Calculated properties

Calculations on MoCl5 adsorbed on a full inhibitor layer of phenylphosphonic acid (bound by PhPO3H2 → PC6H6O3* + ½ H2; 4.5 per nm²) on clean TiN(100) (surface cell area 1.78 nm², p = 10 Pa) with transition-state theory on optB88-vdW//r2SCAN+rVV10 (remark: not checked against measurements; each molecule is taken to wait as the bound ion; the adsorbed precursor is ionized, so this holds only at about one per cell; with estimated vibrations) yield a log10 of the equilibrium fractional coverage by the intact molecule, ignoring reactions (400 °C) of -0.8.

Calculations on the reaction O-[C3H9Si]* + GaCl3 → O-GaCl2* + [C3H9Si]Cl at a full inhibitor layer of (dimethylamino)trimethylsilane (bound by SiMe3(NMe2) + H* → SiC3H9* + C2H7N; 2.8 per nm²), less one molecule per cell, on amorphous SiO2 with 4.1 OH/nm² (1.45 nm² supercell) with rev-vdW-DF2//r2SCAN+rVV10 (remark: not checked against measurements; one patch of a glass that a learned potential made; the slab has a lower form) yield a transition-state energy (relative to the separated reactants) of 0.71 eV, an activation barrier (from the adsorbed state) of 1.57 eV, a reaction energy (from the separated reactants to the adsorbed products) of -0.11 eV and a reaction energy (from the separated reactants to the separated products) of 0.11 eV.

With r2SCAN+rVV10, we obtain for the reaction Ru(EtCp)* + H2 → RuH(EtCp)* + H* (with that H on an atom that held the fragment) on amorphous MoO3 with 4.1 OH per nm² (a model of molybdenum's native oxide), carrying the product of O-H* + Ru(EtCp)2 → O-Ru(EtCp)* + EtCpH (1.46 nm² cell) (remark: not checked against measurements; one patch of a glass that a learned potential made; the reference surface relaxed to a lower form) a reaction energy (from the separated reactants to the adsorbed products) of -0.31 eV.

Calculations on the reaction NH2* + OctPO3H2 → C8H18O3P* + NH3 (OctPO3H2 = octylphosphonic acid) on amorphous Si3N4 with 4.3 NH2 and 4.3 NH per 100 Å² of surface (surface cell area 2.33 nm², p = 10 Pa) with transition-state theory on rev-vdW-DF2//r2SCAN+rVV10 (remark: not checked against measurements; its edge-sharing tetrahedra may be unusually reactive; one patch of a glass that a learned potential made; other bonds change too; the slab has a lower form) yield a log10 of the rate constant of desorption of the gaseous product in s⁻¹ (250 °C) of 10.8.

With r2SCAN+rVV10, we obtain for the reaction MoCl5 → MoCl4* + Cl* at a full inhibitor layer of FC6H4NH2 (bound by FC6H4NH2 + OH* → C6H5NF* + H2O; 3.6 per nm²) on amorphous Al2O3 with 7.2 OH/nm² (1.11 nm² supercell) (remark: an unconfirmed saddle; one patch of a glass that a learned potential made; the slab has a lower form) a reacting Mo-O distance at the transition state of 2.14 Å, a reacting Cl-Al distance at the transition state of 2.83 Å, a reacting Mo-Cl distance at the transition state of 2.54 Å and a reacting O-Al distance at the transition state of 1.85 Å.

Calculations on SiH3Cl adsorbed on amorphous HfO2 with 6.7 OH/nm² (1.19 nm² supercell) with HSE06-D3(BJ)//r2SCAN+rVV10 (remark: not checked against measurements; one patch of a glass that a learned potential made) yield a molecular adsorption energy (negative if bound) of -0.82 eV.

Calculations on the reaction [C2H5O]* + Ru(tmm)(CO)3 → [C2H5O]Ru(tmm)(CO)2* + CO (Ru(tmm)(CO)3 = tricarbonyl(trimethylenemethane)ruthenium) at a full inhibitor layer of ethanol (bound by EtOH + OH* → C2H5O* + H2O; 5.7 per nm²), less one molecule per cell, on wz-CoO(0001) with 5.7 bridging OH nm⁻², as a model of the native oxide on cobalt (surface cell area 1.40 nm², p = 10 Pa) with transition-state theory on rev-vdW-DF2//r2SCAN+rVV10 (remark: not checked against measurements; from a constrained structure, not a true saddle; other bonds change too; the final products' energy is unknown; this method nearly closes the oxide's gap; with estimated vibrations) yield a log10 of the net rate per site in s⁻¹, ignoring competing reactions (150 °C) of -37.3, a log10 of the net rate per site in s⁻¹, ignoring competing reactions (250 °C) of -30.3 and a log10 of the net rate per site in s⁻¹, ignoring competing reactions (350 °C) of -25.5.

Calculations on the reaction [C4H9S]* + Ru(tmm)(CO)3 → [C4H9S]Ru(tmm)(CO)2* + CO (Ru(tmm)(CO)3 = tricarbonyl(trimethylenemethane)ruthenium) at a full inhibitor layer of butanethiol (bound by BuSH → C4H9S* + ½ H2; 5.9 per nm²) on bare Cu(100) slab (surface cell area 1.01 nm², p = 10 Pa) with transition-state theory on optB88-vdW//r2SCAN+rVV10 (remark: not checked against measurements; from a constrained structure, not a true saddle; the final products' energy is unknown; with estimated vibrations) yield a log10 of the net rate per site in s⁻¹, ignoring competing reactions (150 °C) of -71.1, a log10 of the net rate per site in s⁻¹, ignoring competing reactions (250 °C) of -57.7 and a log10 of the net rate per site in s⁻¹, ignoring competing reactions (350 °C) of -48.5.

With optB88-vdW//r2SCAN+rVV10, we obtain for the reaction CoCp2 → C10H9Co* + H* (by C-H scission; CoCp2 = bis(cyclopentadienyl)cobalt) at a full inhibitor layer of bis(dimethylamino)dimethylsilane (bound by SiMe2(NMe2)2 → SiC6H17N2* + ½ H2; 1.9 per nm²), less one molecule per cell, on bare Ru(0001) slab (1.57 nm² supercell) (remark: not checked against measurements) a transition-state energy (relative to the separated reactants) of -0.93 eV, an activation barrier (from the adsorbed state) of 0.13 eV, a shift of the transition-state energy by the inhibitor (inhibited less uninhibited surface, each at its best site) of 0.36 eV and a reaction energy (from the separated reactants to the adsorbed products) of -1.78 eV.

With r2SCAN+rVV10, we obtain for the reaction Si-H* + RuCp2 → Si-Ru(C5H5)* + CpH (with further changes of bonds; RuCp2 = bis(cyclopentadienyl)ruthenium) on (OH + H)/Si(100)-(2×1) (1 OH and 1 H per dimer, all OH on the same side of the row) (1.18 nm² supercell) (remark: not checked against measurements) a reaction energy (from the separated reactants to the separated products, with the surface annealed) of 0.42 eV.

Calculations on tetrakis(dimethylamido)hafnium adsorbed on a full inhibitor layer of butylphosphonic acid (bound by BuPO3H2 + OH* → PC4H10O3* + H2O; 1.4 per nm²), less one molecule per cell, on a-WO3 with 4.1 OH/nm² (W native oxide model) (1.46 nm² supercell) with HSE06-D3(BJ)//r2SCAN+rVV10 (remark: not checked against measurements; one patch of a glass that a learned potential made) yield a molecular adsorption energy (negative if bound) of -1.47 eV.

Calculations on tetrakis(ethylmethylamido)hafnium adsorbed on a full inhibitor layer of aniline (bound by aniline → C6H6N* + ½ H2; 2.7 per nm²) on bare W(110) (1.48 nm² cell) with transition-state theory on optB88-vdW//r2SCAN+rVV10 (remark: not checked against measurements; with estimated vibrations) yield a Arrhenius activation energy of molecular desorption (250 °C) of 1.12 eV, a log10 of the rate constant of molecular desorption in s⁻¹ (150 °C) of 7.1, a log10 of the rate constant of molecular desorption in s⁻¹ (250 °C) of 9.7 and a log10 of the rate constant of molecular desorption in s⁻¹ (350 °C) of 11.4.